First-principles data

m-phase HfO₂(001) contacted on both sides by TaN(001), Ta atom (bonded to 1 C at 1.95 Å and 4 N at 2.05 to 2.70 Å; bonded to the added C; 0.3 Å outside the electrode's outer plane) at C on O's site (2.2 Å into the monoclinic HfO2(001) from the electrode's outer plane) in a stack / LAK ΔSCF on r2SCAN geometries (remark: atoms' shifts narrowly missed their lab check; one small model of the interface; the stack has a lower, rebuilt form) / Ta 4f binding-energy shift from gaseous TaF₅ (Fermi-level reference for the solid, vacuum-level reference for the gas) -11.91 eV / Ta 4f core-level shift relative to the mean binding energy inside the defect-free electrode -0.04 eV
4H-SiC (P6₃mc), vacancy on the carbon sublattice adjacent to a substitutional phosphorus impurity at the carbon site, on the hexagonal site of C and the hexagonal site of C, net spin 1 μB at charge 0 and 0 μB at charge -1 / HISS (remark: one charge is never the lowest (negative U); such values missed their lab check) / photon energy of vertical emission on electron capture at charge 0, if radiative 0.36 eV / vertical electron photoionization energy of the defect in charge state -1 1.91 eV / photon energy of vertical emission on hole capture at charge -1, if radiative 1.77 eV / vertical absorption energy for exciting a valence band electron to the defect at charge 0 3.32 eV
gas-phase formation of SiClF₂CH₃ and CH₄ from SiClF(CH₃)₂ and HF by protonolysis / transition-state theory with Eckart tunneling on r2SCAN-D4//ωB97X-D3(BJ) (remark: the same calculation in ωB97M-V missed its lab check on rates) / log10 of the high-pressure-limit rate constant (cm³ molecule⁻¹ s⁻¹) at 100 °C -30.8 / log10 of the high-pressure-limit rate constant (cm³ molecule⁻¹ s⁻¹) at 200 °C -27.2 / log10 of the high-pressure-limit rate constant (cm³ molecule⁻¹ s⁻¹) at 300 °C -24.8 / log10 of the high-pressure-limit rate constant (cm³ molecule⁻¹ s⁻¹) at 400 °C -23.1
MFM capacitor at V = 0 (film: Pca21 Hf₀.₅Zr₀.₅O₂ (001), both electrodes: VN (111) with N termination), 8 cation planes thick, ordered alloy, rock-salt VN strained to fit the film, abrupt single-domain model, polarization counted from cubic fluorite / r2SCAN+rVV10 (remark: this method missed its lab check; an electrode reconstructed; sensitive to spin; includes any change in the interface's bonding) / Φn(P away from electrode) − Φn(P toward electrode) -1.51 eV / effective screening length -0.090 angstrom
indium zinc oxide (amorphous, 1 In per 1 Zn), O atom (bonded to 2 In and 2 Zn; 3.88 Å from the defect) at an O vacancy (charge +2; the missing O was bonded to 2 In and 2 Zn; nearest metals Zn at 2.4 Å, In at 2.5 Å, Zn at 2.7 Å, In at 2.8 Å and Zn at 2.9 Å) / HSE06 on r2SCAN geometries (remark: such values missed their lab check; a learned potential made the glass) / NQCC C_Q for ¹⁷O -3.13 MHz
one additional O atom incorporated in an amorphous Ti₄₂Si₈N₅₀ matrix, mean over cells, no tunneling / RPBE + harmonic transition-state theory on rescaled r2SCAN geometries and vibrations (remark: not checked against measurements; the glass itself settled at a site, which makes this unsure; a saddle's energy may be too low, if the glass itself settled; a most stable site has a host atom moved to another place, and a lower one may have been missed; for H in metallic glasses such barriers are mostly above the measured ones; a learned potential made the glass; may be off by several orders of magnitude) / log10 of the diffusion coefficient in m²/s at 25 °C -55.7 / log10 of the diffusion coefficient in m²/s at 100 °C -45.8 / log10 of the diffusion coefficient in m²/s at 400 °C -28.3
amorphous mixed oxide of indium, gallium and zinc in the atomic proportions 5:1:6, O atom (bonded to 2 In and 1 Ga; 3.50 Å from the defect) at interstitial H (charge +1; as a hydroxyl; nearest metals Ga at 2.6 Å, In at 2.7 Å, In at 2.8 Å, In at 2.9 Å and Zn at 3.3 Å) / HSE06 on r2SCAN geometries (remark: such values missed their lab check; a learned potential made the glass) / NQCC C_Q for ¹⁷O 4.16 MHz
reaction Ni(iPr-dad)2* → Ni(iPr-dad)* + iPr-dad* on Ni/Si-terminated NiSi(111) precovered with 0.6 iPr-dad per nm², 1.54 nm² cell, iPr-dad: 1,4-diisopropyl-1,4-diazabutadiene / RPBE//rev-vdW-DF2 (remark: the layer rearranges into a higher form than its reference, and a lower one may exist; any barrier to entering the layer is left out; DFT didn't follow the whole path) / TS energy vs. gas-phase reactant 2.77 eV
glassy In₂O₃, O atom (bonded to 4 In; 3.46 Å from the defect) at an O vacancy (charge +2; the missing O was bonded to 3 In; nearest metals In at 2.1 Å, In at 2.2 Å, In at 2.4 Å, In at 2.8 Å and In at 3.3 Å) / HSE06 on r2SCAN geometries (remark: such values missed their lab check; a learned potential made the glass) / NQCC C_Q for ¹⁷O -3.21 MHz
aqueous deprotonation step [TeO(C₂H₄NO₂)(OH)₄]⁻ → [TeO₂(C₂H₄NO₂)(OH)₃]²⁻ + H⁺, ligand, in any protonation state: glycinate / ωB97M-V/SMD//B3LYP-D4 with no outer waters and a literature proton hydration energy (remark: this method missed its lab check; the method's mean absolute error on like measurements is 4.1 log units) / acidity constant pK_a at 25 °C 11.4 / standard-state reaction Gibbs free energy (25 °C) 65.0 kJ mol⁻¹
β-PbF2(111), ligand transfer F* + SiHCl(CH3)2 → Cl* + SiHF(CH3)2, which hands Cl to a top Pb atom (originally bonded to 7 F), 1.35 nm² cell / r2SCAN+rVV10 (remark: may include a rearrangement of the surface; other bonds change too) / length of the newly formed Cl-Pb bond in the product 3.05 angstrom
interstitial-type O defect near the interface of an orthorhombic Hf₀.₅Zr₀.₅O₂(100) layer on non-crystalline SiO₂, 0.8 Å into the amorphous SiO2 from interface 2, bonded to 1 O + 1 Si at charge +2, bonded to 1 Hf + 2 Si at charge -2 / HSE06 (remark: one site in one model) / spin-only total magnetic moment of the supercell, charge state +1 1 Bohr magnetons / shortest bond distance from the O atom, to a neighboring O, charge state +1 1.301 angstrom / IAO charge of the O atom, charge state +1 -0.16 e / maximum Hirshfeld spin moment on a single atom (O), charge state +1 0.59 Bohr magnetons
the aqueous cleavage of the Al-N bond of Al(OH)2(H2O)-NHAl(OH)2(H2O) (a cluster model of AlN) by H2SO4, 3 further explicit waters, etchant at 1 mol/L, its parts already together, a path on which the metal first binds the new group / B3LYP-D4/C-PCM (remark: this method missed its lab check; the metal has fewer neighbors than in many solids, so may react far more easily than its film; the metal may hold too few waters; ωB97M-V's barriers on metals are below measured ones; forms with a further bridge, which can be much lower, were left out) / Gibbs free energy increase at 25 °C between the two points that define the ωB97M-V barrier 65.4 kJ mol⁻¹
H adatom on the Ir(211) surface with an initial O areal density of 5.5 nm⁻², 1.09 nm² cell / rev-vdW-DF2 / q_Bader(ads) -0.10 e / adsorption-induced work function shift Δφ 0.02 eV / maximum harmonic vibrational wavenumber of the adsorbate 1454 cm^-1
indium gallium oxide (amorphous, 1 In per 2 Ga), In atom (bonded to 6 O; 3.99 Å from the defect) at interstitial H (charge +1; as a hydroxyl; nearest metals Ga at 2.2 Å, Ga at 2.4 Å, Ga at 2.7 Å, Ga at 2.7 Å and Ga at 2.8 Å) / r2SCAN (remark: such values missed their lab check, which had only other elements; a learned potential made the glass; includes a lasting rearrangement of the glass) / ¹¹⁵In quadrupolar coupling constant C_Q -272 MHz / asymmetry parameter of the nuclear quadrupole interaction 0.62
bare Rh(111), C atom (in C8H13Pt; bonded to 3 H and Pt; C-Pt 2.02 Å) of the adsorbed product of the step Pt(MeCp)Me3 → Pt(MeCp)Me2* + Me*, coverage 1.01 per nm² / PBEsol ΔSCF on r2SCAN+rVV10 geometries (remark: not checked against measurements; the product may have lower forms) / C 1s binding energy plus the adsorbate-free surface's work function, minus the 1s binding energy of C bonded to 3 H and Pt in gas-phase Pt(MeCp)Me3 -0.78 eV
low quartz (SiO₂), vacancy on the oxygen sublattice adjacent to a substitutional aluminum impurity at the silicon site, net spin 0 μB at charge +1 and 1 μB at charge 0, in a metastable form at charge 0 / HISS (remark: one charge is never the lowest (negative U); such values missed their lab check) / vertical electron photoionization energy of the defect in charge state 0 4.24 eV / photon energy of vertical emission on hole capture at charge 0, if radiative 4.73 eV
clean InP(110) surface, reaction In(CH3)3(g) → In(CH3)2* + CH3* (dissociative adsorption; In(CH3)2 goes to the P atom and CH3 to the In atom) at two top atoms that face each other across a trough (bare In and bare P), 1.47 nm² cell / RPBE//r2SCAN+rVV10 (remark: r2SCAN+rVV10 missed its lab check on barriers; a barrierless path may exist; a higher saddle may lie on the way; a lower path may exist; the saddle covers only a later part of the step; the saddle may be that of another motion) / ETS − EIS (activation barrier from the start of the path) 0.08 eV / relative energy of the TS (separated reactants = 0) -0.13 eV
BAs:Ge (F-43m, [Ge] = 1.1×10²¹ cm⁻³, 3.12% of the B sublattice), periodic array of neutral dopants, at the undoped r2SCAN lattice, no spin-orbit coupling / r2SCAN (remark: the same calculation in HSE06 missed its lab check) / computed doping-induced change in the separation of the host-like conduction and valence band edges -0.078 eV
amorphous In-Ga-Zn oxide (In:Ga:Zn = 5:1:3), O atom (bonded to 2 In and 1 Ga; 3.44 Å from the defect) at an O vacancy (charge 0; the missing O was bonded to 2 In, 1 Ga and 1 Zn; nearest metals In at 1.7 Å, In at 1.9 Å, Zn at 2.6 Å, Ga at 3.2 Å and Ga at 3.3 Å) / r2SCAN (remark: not checked against measurements; a learned potential made the glass; with the core hole its sign may differ) / O 1s BE shift (initial state only) vs. mean O BE of the defect-free film -0.03 eV / O 1s binding energy shift in the initial-state approximation, relative to the same atom without the defect -0.20 eV
initial complex formed between RuO(OH)₂F₂ and H₂O in the gas phase before protolytic cleavage to RuO(OH)₃F and HF, singlet / ωB97X-D3(BJ) / d(H–F) for the bond formed by the reaction 2.03 angstrom / Mayer bond order for the hydrogen–fluorine bond established in the course of the reaction 0.03
protonolysis of Si(CH₃)₃(N(CH₃)₂) by HBr in the gas phase, yielding SiBr(CH₃)₂(N(CH₃)₂) and CH₄ / PBE0-D3(BJ)//ωB97X-D3(BJ) (remark: the same calculation in ωB97M-V missed its lab check on activation energies) / enthalpy of the singlet transition state relative to the separated reactants at 298 K 94.5 kJ mol⁻¹
amorphous mixed oxide of indium, gallium and zinc in the atomic proportions 2:1:3, Zn atom (bonded to 4 O at 1.91 to 2.08 Å), defect-free, quenched sample 6 / r2SCAN with semicore states (remark: such values missed their lab check; a learned potential made the glass) / QCC C_Q for Zn-67 -12.2 MHz
decomposition of CH₃CCH₂* into CH₂CCH₂* and H* over the Mo/Si-terminated (110) facet of MoSi₂ in its tetragonal phase / optB88-vdW//rev-vdW-DF2 (remark: the same calculation in rev-vdW-DF2 missed its lab check) / reaction barrier measured from the adsorbed reactant 0.27 eV
a bilayer of PtSSe (Se-Pt-S from the bottom) on ZrS2 in AbC BcA stacking, sites lettered from the bottom, anions in capitals, strained to a common lattice / optB86b-vdW (remark: not checked against measurements) / electrostatic potential difference (vacuum above minus vacuum below) -609.7 mV / wavenumber of the rigid-layer shear mode 13.6 cm^-1 / ω_LBM (rigid layers) 33.1 cm^-1
ferroelectric orthorhombic HfO₂, substitutional nitrogen impurity at the oxygen site adjacent to a substitutional aluminum impurity at the hafnium site, charge +3, spin 1/2, on the O site with 3 Hf at a mean 2.10 Å, about C1 symmetry, nucleus: Hf with 7 O at 2.08 to 2.28 Å, 3.01 Å from the atom with the most spin / PBEsol on HSE06 geometries (remark: the electron may be partly the host's own) / net unpaired spin inside the atomic Voronoi polyhedron 0.004 electrons
reaction Al(CH₃)₂Cl(g) + Si₂Cl₆(g) → Al(SiCl₃)(CH₃)Cl(g) + SiCl₃CH₃(g) / PW6B95-D3(BJ)//ωB97X-D3(BJ) (remark: not checked against measurements) / 298 K reaction enthalpy -22.7 kJ mol⁻¹
hydroxyl-covered anatase TiO₂(001) with a terminal OH density of 4.7 × 10¹⁴ cm⁻², surface Ti atom (bonded to 5 O, and to N of the adsorbate; 1.5 Å below the adsorbate-free surface's top heavy atom) beside intact adsorbed SiMe2(NMe2)2, coverage 0.78 per nm² / r2SCAN ΔSCF on r2SCAN+rVV10 geometries (remark: its lab check passed, but had no case like this; the real surface's full reconstruction is left out; its calibration, in a metal, may not carry over; at best metastable, as a reacted form is lower; less sure, as electrons probably drifted into a level that the hole pulls down; less sure for a transition metal in a compound) / binding energy Eb of the titanium 2p3/2 level with respect to the vacuum level of the surface without adsorbates (calibrated to one measured line) 463.19 eV
HfZrO₄ (Pc), hydrogen interstitial adjacent to a vacancy on the oxygen sublattice, on the O site with 2 Hf + 2 Zr neighbours at a mean 2.19 Å, net spin 0 μB at charge -1 and 1 μB at charge -2, in a metastable form at charge -2 / r2SCAN (remark: one charge would lose its carrier to a band; this method missed its lab check) / (−1/−2) level relative to the valence band maximum 4.48 eV / (−1/−2) level's depth below the conduction band minimum -0.01 eV
monoclinic ZrO2 (P21/c), Co on Zr's site, charge -1, spin 2, about C1 symmetry, nucleus: Co with 5 O at 1.89 to 2.30 Å, part of the defect and with the most spin / PBEsol on HSE06 geometries (remark: transition-metal guests' couplings missed their lab check; the orbital term is left out, and may be large) / isotropic HFC a_iso for cobalt-59 -120 MHz / ⁵⁹Co anisotropic HFCC T (A∥ = a_iso + 2T) 39.2 MHz
pristine Cu(100), ordered monolayer of the phosphonic acid C6H2F5O3P (R-PO(OH)2 → RPO3H* + ½ H2, R = pentafluorophenyl), 2.63 molecules per nm², 1 per cell / rev-vdW-DF2 (remark: this kind of calculation missed its lab check; such changes were mostly too negative) / work function shift relative to the uncoated surface -0.16 eV
reaction AlBr* → Al* + Br* on Al-terminated D023-ZrAl3(110) / optB88-vdW//rev-vdW-DF2 (remark: this method puts whole depositions too far uphill) / reaction energy relative to isolated adsorbed species, without coadsorbate interactions -0.37 eV